## monoclinic Ca4Au5Ga3 [Cm]
r²SCAN results
elastic stiffness constant C46: -4.2 GPa

## rhombohedral Y8GeP3Se4 [R-3m]
r²SCAN results
elastic stiffness constant C11: 155 GPa
elastic stiffness constant C12: 40.7 GPa
elastic stiffness constant C13: 54.0 GPa
elastic stiffness constant C33: 134 GPa
elastic stiffness constant C44: 68.4 GPa
elastic stiffness constant C14: -19.6 GPa

## tetragonal Hf3Fe4Al [P4/mmm]
r²SCAN results
elastic stiffness constant C11: 267 GPa
elastic stiffness constant C12: 108 GPa
elastic stiffness constant C13: 76.1 GPa
elastic stiffness constant C33: 318 GPa
elastic stiffness constant C44: 58.4 GPa
elastic stiffness constant C66: 89.4 GPa

## MgNiIn3 [P21/m]
r²SCAN results
elastic stiffness constant C11: 75.5 GPa
elastic stiffness constant C12: 50.2 GPa
elastic stiffness constant C13: 56.5 GPa
elastic stiffness constant C22: 99.3 GPa
elastic stiffness constant C23: 50.1 GPa
elastic stiffness constant C33: 98.0 GPa

## rhombohedral MgRuIr2Ga4 [R-3m]
r²SCAN results
elastic stiffness constant C11: 268 GPa
elastic stiffness constant C12: 162 GPa
elastic stiffness constant C13: 117 GPa
elastic stiffness constant C33: 275 GPa
elastic stiffness constant C44: 60.3 GPa
elastic stiffness constant C14: -25.0 GPa

## nissonite (Cu2Mg2(PO4)2(OH)2·5H2O)
r2SCAN+rVV10 results
elastic stiffness constant C44: 48.2 GPa
elastic stiffness constant C55: 22.3 GPa
elastic stiffness constant C66: 26.4 GPa
elastic stiffness constant C15: -1.2 GPa
elastic stiffness constant C25: 1.0 GPa
elastic stiffness constant C35: -7.4 GPa

## monoclinic PdAs4 [P21/c]
r²SCAN results
elastic stiffness constant C44: 41.0 GPa
elastic stiffness constant C55: 43.3 GPa
elastic stiffness constant C66: 30.3 GPa
elastic stiffness constant C15: -8.0 GPa
elastic stiffness constant C25: 1.8 GPa
elastic stiffness constant C35: -14.0 GPa

## monoclinic CaTi4S8 [C2/m]
r²SCAN results
elastic stiffness constant C11: 131 GPa
elastic stiffness constant C12: 30.6 GPa
elastic stiffness constant C13: 19.9 GPa
elastic stiffness constant C22: 132 GPa
elastic stiffness constant C23: 19.8 GPa
elastic stiffness constant C33: 62.9 GPa

## orthorhombic Nb3SiN [Cmcm]
r²SCAN results
elastic stiffness constant C11: 373 GPa
elastic stiffness constant C12: 164 GPa
elastic stiffness constant C13: 176 GPa
elastic stiffness constant C22: 350 GPa
elastic stiffness constant C23: 157 GPa
elastic stiffness constant C33: 454 GPa

## monoclinic Ti4NbRu [C2/m]
r²SCAN results
elastic stiffness constant C46: -11.2 GPa

## triclinic C24H24O2S6 [P-1]
r2SCAN+rVV10 results
elastic stiffness constant C11: 21.5 GPa
elastic stiffness constant C12: 9.7 GPa
elastic stiffness constant C13: 12.7 GPa
elastic stiffness constant C22: 17.0 GPa
elastic stiffness constant C23: 7.7 GPa
elastic stiffness constant C33: 20.5 GPa

## monoclinic LaGaSe2 [C2]
r2SCAN+rVV10 results
elastic stiffness constant C44: 37.2 GPa
elastic stiffness constant C55: 36.9 GPa
elastic stiffness constant C66: 26.9 GPa
elastic stiffness constant C15: -1.8 GPa
elastic stiffness constant C25: -2.4 GPa
elastic stiffness constant C35: -3.4 GPa

## orthorhombic ScPdAl3 [Pnma]
r²SCAN results
elastic stiffness constant C11: 186 GPa
elastic stiffness constant C12: 74.1 GPa
elastic stiffness constant C13: 68.2 GPa
elastic stiffness constant C22: 149 GPa
elastic stiffness constant C23: 79.5 GPa
elastic stiffness constant C33: 163 GPa

## Ca3AsN [Pnma]
r²SCAN results
elastic stiffness constant C44: 51.1 GPa
elastic stiffness constant C55: 50.4 GPa
elastic stiffness constant C66: 51.8 GPa

## tetragonal DyCoGa5 [P4/mmm]
r²SCAN results
elastic stiffness constant C11: 195 GPa
elastic stiffness constant C12: 40.1 GPa
elastic stiffness constant C13: 56.0 GPa
elastic stiffness constant C33: 192 GPa
elastic stiffness constant C44: 58.7 GPa
elastic stiffness constant C66: 54.6 GPa

## KHS2O7 [P21/c]
r²SCAN results
elastic stiffness constant C44: 9.9 GPa
elastic stiffness constant C55: 11.3 GPa
elastic stiffness constant C66: 8.0 GPa
elastic stiffness constant C15: -1.1 GPa
elastic stiffness constant C25: 3.8 GPa
elastic stiffness constant C35: 3.9 GPa

## La3AgGa3 [C2/m]
r²SCAN results
elastic stiffness constant C46: -2.5 GPa

## orthorhombic GdPdAl [Pnma]
r²SCAN results
elastic stiffness constant C44: 57.9 GPa
elastic stiffness constant C55: 24.9 GPa
elastic stiffness constant C66: 28.5 GPa

## orthorhombic Sc2PdSi3 [Fmmm]
r²SCAN results
elastic stiffness constant C44: 72.9 GPa
elastic stiffness constant C55: 51.3 GPa
elastic stiffness constant C66: 47.7 GPa

## Mg2SeS [P3m1]
r²SCAN results
elastic stiffness constant C11: 82.0 GPa
elastic stiffness constant C12: 44.6 GPa
elastic stiffness constant C13: 38.0 GPa
elastic stiffness constant C33: 82.0 GPa
elastic stiffness constant C44: 17.6 GPa
elastic stiffness constant C14: -0.8 GPa

## C14H4S12 [P-1]
r2SCAN+rVV10 results
elastic stiffness constant C24: -2.5 GPa
elastic stiffness constant C25: -0.3 GPa
elastic stiffness constant C26: -2.0 GPa
elastic stiffness constant C34: 3.5 GPa
elastic stiffness constant C35: -3.6 GPa
elastic stiffness constant C36: 0.2 GPa

## monoclinic C14H12CuN8S2 [C2/c]
r2SCAN+rVV10 results
elastic stiffness constant C46: 0.3 GPa

## monoclinic Ba2Cu2P2Te2O13 [C2/c]
r²SCAN results
elastic stiffness constant C11: 191 GPa
elastic stiffness constant C12: 40.7 GPa
elastic stiffness constant C13: 57.9 GPa
elastic stiffness constant C22: 61.8 GPa
elastic stiffness constant C23: 32.5 GPa
elastic stiffness constant C33: 149 GPa

## monoclinic C5H9LiO2 [P21/c]
r2SCAN+rVV10 results
elastic stiffness constant C44: 7.7 GPa
elastic stiffness constant C55: 5.7 GPa
elastic stiffness constant C66: 7.0 GPa
elastic stiffness constant C15: -4.0 GPa
elastic stiffness constant C25: -0.4 GPa
elastic stiffness constant C35: 0.0 GPa

## triclinic Zn2Ga5Al2 [P-1]
r²SCAN results
elastic stiffness constant C11: 84.4 GPa
elastic stiffness constant C12: 72.5 GPa
elastic stiffness constant C13: 56.1 GPa
elastic stiffness constant C22: 84.0 GPa
elastic stiffness constant C23: 40.8 GPa
elastic stiffness constant C33: 87.3 GPa

## SrGe(BO3)2 [R-3]
r²SCAN results
elastic stiffness constant C15: -24.5 GPa

## RbPb2Br5 [I4/mcm]
r2SCAN+rVV10 results
elastic stiffness constant C11: 41.6 GPa
elastic stiffness constant C12: 22.2 GPa
elastic stiffness constant C13: 11.6 GPa
elastic stiffness constant C33: 24.4 GPa
elastic stiffness constant C44: 11.8 GPa
elastic stiffness constant C66: 19.0 GPa

## monoclinic CaSiO3 [P21/m]
r²SCAN results
elastic stiffness constant C44: 29.5 GPa
elastic stiffness constant C55: 37.9 GPa
elastic stiffness constant C66: 41.7 GPa
elastic stiffness constant C15: 1.8 GPa
elastic stiffness constant C25: -4.3 GPa
elastic stiffness constant C35: 6.8 GPa

## hexagonal Zr10Sn3Sb3 [P-62m]
r²SCAN results
elastic stiffness constant C11: 163 GPa
elastic stiffness constant C12: 122 GPa
elastic stiffness constant C13: 45.4 GPa
elastic stiffness constant C33: 222 GPa
elastic stiffness constant C44: 25.5 GPa

## tetragonal Mg4SnSb [P4/mmm]
r²SCAN results
elastic stiffness constant C11: 50.8 GPa
elastic stiffness constant C12: 40.0 GPa
elastic stiffness constant C13: 33.9 GPa
elastic stiffness constant C33: 53.9 GPa
elastic stiffness constant C44: 2.2 GPa
elastic stiffness constant C66: 10.8 GPa

## La2Zn3In3 [Pmmm]
r²SCAN results
elastic stiffness constant C44: 28.7 GPa
elastic stiffness constant C55: 46.5 GPa
elastic stiffness constant C66: 34.1 GPa

## orthorhombic Au2BiSb [Pmmn]
r2SCAN+rVV10 results
elastic stiffness constant C11: 119 GPa
elastic stiffness constant C12: 72.2 GPa
elastic stiffness constant C13: 89.0 GPa
elastic stiffness constant C22: 166 GPa
elastic stiffness constant C23: 72.1 GPa
elastic stiffness constant C33: 117 GPa